compound; system; method; remark; result
amorphous In-Ga-Zn oxide (In:Ga:Zn = 3:2:1); O atom (neighbours Ga at 1.93 Å (which has 5 O), Ga at 1.95 Å (5 O), In at 2.27 Å (6 O), In at 2.47 Å (6 O)), defect-free, quenched sample 7, 1 eV broadening, energy scale calibrated to ZnO's measured peak; LAK with a full core hole on r2SCAN geometries; "not checked against measurements; a learned potential made the glass"; "X-ray absorption cross-section σ at O K-edge peak 1 of 3 1.05 Mb; maximum cross-section σ_max of O K-edge absorption peak 2 of 3 0.68 Mb; peak absorption cross section σ_peak at the oxygen K edge (3rd peak out of 3) 0.87 Mb"
amorphous phase of In-Ga-Zn-O with 2:1:3 cation stoichiometry; O atom (neighbours Zn at 1.94 Å (which has 4 O), Ga at 1.99 Å (5 O), Zn at 2.16 Å (5 O), In at 2.27 Å (6 O)), quenched structure 6, no defects, broadening of 1 eV, energy axis shifted so the ZnO peak matches experiment; LAK with a full core hole on r2SCAN geometries; "not checked against measurements; a learned potential made the glass"; "X-ray absorption cross-section σ at O K-edge peak 1 of 2 1.00 Mb; maximum cross-section σ_max of O K-edge absorption peak 2 of 2 0.85 Mb"
non-crystalline Ga-Zn oxide of metal composition Ga:Zn = 2:1; O atom (neighbours Ga at 1.90 Å (which has 4 O), Ga at 1.91 Å (4 O), Zn at 1.97 Å (4 O), Zn at 2.14 Å (5 O)), quenched structure 6, no defects, broadening of 1 eV, energy axis shifted so the ZnO peak matches experiment; r2SCAN with half a core hole; "not checked against measurements; a learned potential made the glass"; "X-ray absorption cross-section σ at O K-edge peak 1 of 3 1.28 Mb; maximum cross-section σ_max of O K-edge absorption peak 2 of 3 1.24 Mb; peak absorption cross section σ_peak at the oxygen K edge (3rd peak out of 3) 0.45 Mb"
non-crystalline Ga-Zn oxide of metal composition Ga:Zn = 1:1; O atom (neighbours Ga at 1.88 Å (which has 4 O), Zn at 1.97 Å (4 O), Ga at 2.00 Å (6 O)), quenched structure 7, no defects, broadening of 1 eV, energy axis shifted so the ZnO peak matches experiment; LAK with a full core hole on r2SCAN geometries; "not checked against measurements; a learned potential made the glass"; "X-ray absorption cross-section σ at O K-edge peak 1 of 4 1.30 Mb; maximum cross-section σ_max of O K-edge absorption peak 2 of 4 0.65 Mb; peak absorption cross section σ_peak at the oxygen K edge (3rd peak out of 4) 0.42 Mb; σ_peak (O K-edge, peak 4 of 4) 0.38 Mb"
amorphous In-Zn oxide (In:Zn = 2:1); O atom (neighbours Zn at 1.93 Å (which has 4 O), Zn at 2.12 Å (4 O), In at 2.12 Å (5 O), In at 2.24 Å (6 O)), defect-free, quenched sample 6, 1 eV broadening, energy scale calibrated to ZnO's measured peak; r2SCAN with half a core hole; "not checked against measurements; a learned potential made the glass"; "X-ray absorption cross-section σ at O K-edge peak 1 of 3 1.31 Mb; maximum cross-section σ_max of O K-edge absorption peak 2 of 3 0.99 Mb; peak absorption cross section σ_peak at the oxygen K edge (3rd peak out of 3) 0.74 Mb"
non-crystalline In-Zn oxide of metal composition In:Zn = 1:3; "O atom (neighbours Zn at 1.89 Å (which has 3 O), Zn at 2.06 Å (4 O), Zn at 2.06 Å (4 O), In at 2.25 Å (5 O); 1.57 Å from the defect) at an O vacancy (charge +2; the missing O was bonded to 1 In and 3 Zn; nearest metals Zn at 2.1 Å, Zn at 2.1 Å, In at 2.5 Å, Zn at 2.8 Å and In at 3.3 Å), broadening of 1 eV, energy axis shifted so the ZnO peak matches experiment"; r2SCAN with half a core hole; "not checked against measurements; a learned potential made the glass"; "X-ray absorption cross-section σ at O K-edge peak 1 of 5 1.35 Mb; maximum cross-section σ_max of O K-edge absorption peak 2 of 5 1.04 Mb; peak absorption cross section σ_peak at the oxygen K edge (3rd peak out of 5) 0.54 Mb; σ_peak (O K-edge, peak 4 of 5) 0.58 Mb; σ_peak (O K-edge, peak 5 of 5) 0.50 Mb"
amorphous phase of In-Ga-Zn-O with 4:1:1 cation stoichiometry; O atom (neighbours Zn at 1.98 Å (which has 5 O), In at 2.06 Å (5 O), In at 2.11 Å (5 O)), no defects, quench no. 7, restructured to lower energy, spectral broadening 1 eV, energy calibration based on the experimental peak position of ZnO; r2SCAN with a full core hole; "not checked against measurements; a learned potential made the glass"; "X-ray absorption cross-section σ at O K-edge peak 1 of 2 0.93 Mb; maximum cross-section σ_max of O K-edge absorption peak 2 of 2 0.65 Mb"
amorphous phase of In-Ga-Zn-O with 2:2:1 cation stoichiometry; "O atom (of a hydroxyl; neighbours Ga at 1.97 Å (which has 5 O), Ga at 1.99 Å (5 O), Zn at 2.37 Å (5 O); H at 0.990 Å; 0.99 Å from the defect) at interstitial H (charge +1; as a hydroxyl; nearest metals Ga at 2.3 Å, Ga at 2.5 Å, Ga at 2.5 Å, In at 2.6 Å and Zn at 3.0 Å), broadening of 1 eV, energy axis shifted so the ZnO peak matches experiment"; r2SCAN with a full core hole; "not checked against measurements; a learned potential made the glass"; "X-ray absorption cross-section σ at O K-edge peak 1 of 3 1.26 Mb; maximum cross-section σ_max of O K-edge absorption peak 2 of 3 1.24 Mb; peak absorption cross section σ_peak at the oxygen K edge (3rd peak out of 3) 0.42 Mb"
amorphous Ga-Zn oxide (Ga:Zn = 5:1); O atom (neighbours Ga at 1.82 Å (which has 4 O), Ga at 1.84 Å (4 O), Zn at 1.99 Å (4 O)), defect-free, quenched sample 5, 1 eV broadening, energy scale calibrated to ZnO's measured peak; r2SCAN with a full core hole; "not checked against measurements; a learned potential made the glass"; "X-ray absorption cross-section σ at O K-edge peak 1 of 3 1.20 Mb; maximum cross-section σ_max of O K-edge absorption peak 2 of 3 0.43 Mb; peak absorption cross section σ_peak at the oxygen K edge (3rd peak out of 3) 0.42 Mb"
amorphous In-Zn oxide (In:Zn = 1:1); O atom (neighbours In at 2.12 Å (which has 5 O), In at 2.14 Å (6 O), In at 2.16 Å (5 O)), defect-free, quenched sample 7, 1 eV broadening, energy scale calibrated to ZnO's measured peak; r2SCAN with a full core hole; "not checked against measurements; a learned potential made the glass"; "X-ray absorption cross-section σ at O K-edge peak 1 of 3 1.02 Mb; maximum cross-section σ_max of O K-edge absorption peak 2 of 3 0.66 Mb; peak absorption cross section σ_peak at the oxygen K edge (3rd peak out of 3) 0.68 Mb"
a-Ga2O3; "O atom (of a hydroxyl; neighbours Ga at 1.89 Å (which has 4 O), Ga at 1.92 Å (4 O); H at 0.973 Å; 0.97 Å from the defect) at interstitial H (charge +1; as a hydroxyl; nearest metals Ga at 2.4 Å, Ga at 2.5 Å, Ga at 2.7 Å, Ga at 3.0 Å and Ga at 3.5 Å), broadening of 1 eV, energy axis shifted so the ZnO peak matches experiment"; r2SCAN with half a core hole; "not checked against measurements; a learned potential made the glass; includes a lasting rearrangement of the glass"; "X-ray absorption cross-section σ at O K-edge peak 1 of 2 1.34 Mb; maximum cross-section σ_max of O K-edge absorption peak 2 of 2 1.50 Mb"
amorphous In-Ga-Zn oxide (In:Ga:Zn = 1:4:1); mean spectrum of 8 random O atoms, defect-free, quenched sample 8, 1 eV broadening, energy scale calibrated to ZnO's measured peak; LAK with a full core hole on r2SCAN geometries; "not checked against measurements; a learned potential made the glass"; "X-ray absorption cross-section σ at O K-edge peak 1 of 2 1.03 Mb; maximum cross-section σ_max of O K-edge absorption peak 2 of 2 0.86 Mb"